| compound | symmetry | theory | resistivity × MFP, worst axis [×10⁻¹⁶ Ω m²] |
|---|---|---|---|
| PdS₅Ta₂ | C2/m, #12 | r2SCAN | 165 |